First-principles data

Within HSE06 hybrid DFT, B on N's site next to N on B's site in h-BN in P63/mmc (at the measured lattice, charge -1, spin 1/2, about C1 symmetry, nucleus: B with 3 N at 1.38 to 1.45 Å, 2.49 Å from the atom with the most spin) (remark: this charge is never the stable one; in a test radical the isotropic part was over 25% off the all-electron value) is found to have an isotropic ¹¹B hyperfine coupling constant of 2.23 MHz and a b(¹¹B) (A∥ = a + 2b) of 2.43 MHz.